Calculated properties

Hf₂ZrSe₄Te₂ [Cm], at 8 GPa by BEEF-vdW => theoretical electronic band gap 0.00 eV
AgLi2IrH6 [P-3m1] by HSE06 => lattice parameter a 4.781 angstrom, unit cell dimension c 5.442 angstrom, density ρ 4.934 g/cc, mean nearest-neighbour (NN) spacing 1.794 angstrom, shortest center-to-vertex distance in the Li coordination polyhedron 2.015 angstrom, longest center-to-vertex distance in the Li coordination polyhedron 2.015 angstrom
Ti₃S₂Te₄ [P3m1] by MS-PBEl => D(E) averaged from about 0.2 eV below to about 0.2 eV above EF 0.399 states/eV per atom
FrAgSnCl₂F₄ [C2] by r²SCAN+rVV10 => average electron effective mass 0.58 m₀
CdHg4SeTe4 [Imm2] by r²SCANh (remark: doubtful: the k-mesh, or the interpolation on it, may be too coarse) => theoretical direct band gap 0.154 eV
ordered Hf₀.₅Ti₀.₅PdGe₂ [P4mm] by MACE-MPA-0 (machine-learned potential) => C44 67.64 GPa, Poisson's ratio νH in the Hill approximation 0.299, longitudinal sound speed in the polycrystalline material 4.741 km/s, vt (polycrystal) 2.541 km/s, Debye temperature from elastic constants 330.0 K
cubic PuAl₃ by r2SCAN (remark: not the ground state) => mean magnitude of the group velocity on the Fermi surface 2.423 10⁵ m/s
Ti2MnFeIr2Al2 [P-4m2] by rVV10 => bulk modulus B0 206 GPa
Nb₈Ru intermetallic [I4/mmm], +1% uniaxial strain along [100] by PBEsol => D(E) averaged from about 0.2 eV below to about 0.2 eV above EF 0.941 states/eV per atom, E_strain 1.065 meV per atom, uniaxial stress (tension positive) 2.006 GPa
Ba₂Cu₃P₃ (barium copper phosphide) [Immm] by PBEsol => heat of formation -0.56 eV/atom
Hf₆CO₂ [P-31m] by PBEsol => volume 15.2 Å^3/atom
Zr2W3TiC6 [P4mm] by PET-OMat-S (machine-learned potential) => volume 11.2 Å^3/atom